Simulation summary

With r²SCAN+rVV10 with HSE06 band edges, we obtain for a CuZn (110) coating on baddeleyite-structured zirconia ($\bar{1}$11) an electron Schottky barrier of 1.55 eV.

Calculations on boron arsenide (110) covered by NiGa with r²SCAN with HSE06 band edges (remark: this method failed a lab check: a barrier's change between two contacts on one III–V crystal; this method failed a lab check: a barrier's change between two nitrides or other such compounds on Si or Ge) yield an electron Schottky barrier of 1.55 eV and a hole Schottky barrier of 0.22 eV.